ZnCN2 (I-42d) by r²SCAN → electronic permittivity by r2SCAN 3.47
Zn2Ge2SbP3 (#5) by r²SCAN → electronic permittivity by r2SCAN 12.42
La2ZrO5 (lanthanum zirconium oxide) (#62) by r²SCAN → electronic permittivity by r2SCAN 4.25
cubic Na2WO4 by r²SCAN → electronic permittivity by r2SCAN 2.73
Tl2TiO3 (Pnma) by r²SCAN → electronic permittivity by r2SCAN 5.38
BaAg2SiS4 (#23) by r²SCAN → electronic permittivity by r2SCAN 5.74
chalcopyrite LiGaTe2 by r²SCAN → electronic permittivity by r2SCAN 6.66
CuAlGeSe4 (#82) by r²SCAN → electronic permittivity by r2SCAN 8.30
1T-ZrSe2 (P-3m1) by r²SCAN → electronic permittivity by r2SCAN 10.65
Ba2CdTe3 (barium cadmium telluride) (#62) by r²SCAN → electronic permittivity by r2SCAN 6.48
defect chalcopyrite CdGa2S4 (I-4) by r²SCAN → electronic permittivity by r2SCAN 5.43 [expt.: electronic permittivity = 6.2 (along c, 300 K)]
K2Ca2Si2O7 (#193) by r²SCAN → electronic permittivity by r2SCAN 2.64
NaGe3P3 (#26) by r²SCAN → electronic permittivity by r2SCAN 8.45
InGaTe3 (indium gallium telluride) (#9) by r²SCAN → electronic permittivity by r2SCAN 9.61
InV3O9 (indium vanadium oxide) (#15) by r²SCAN → electronic permittivity by r2SCAN 3.45
Sb4SiSe8 (#216) by r²SCAN → electronic permittivity by r2SCAN 11.26